When a free-standing (101) film of 6 cation layers cut from anatase (I41/amd) TiO2 (2×1 cell, bare, doped with 2 In for Ti and 1 O vacancy per 39 Å² cell, dopants in the middle layers) is calculated with r²SCAN+rVV10 (remark: not checked against measurements), the mean effective coordination number of In is 5.4, the mean bond length of In is 2.098 Å, the mean Bader charge of In is 1.97 e, the shortest distance from In to In is 3.05 Å, the shortest distance from In to O vacancy is 1.85 Å and the mean change in the bond vectors far from the dopants is 0.02 Å.